Computed values

formula; space group; case; functional; result
VHfTa2Si2; Amm2; at 6 GPa; optB88-vdW; density of states within about 0.2 eV of the Fermi level 0.678 states/eV per atom
ordered Sc0.5Al0.5N; R-3m; +2% biaxial strain in the (11-20) plane, other dimensions held; GGA-PBE; calculated smallest direct gap 2.536 eV
Nb5Ga13; Cmmm; -1% uniaxial strain along [001]; GGA-PBE; "density of states within about 0.4 eV of the Fermi level 0.277 states/eV per atom; energy relative to the unstrained cell 0.796 meV/atom; uniaxial stress, positive in tension -1.514 GPa"
ordered AlSe0.5S0.5; P3m1; +3% biaxial strain in the (0001) plane; HSE06@PBE; calculated band gap 1.77 eV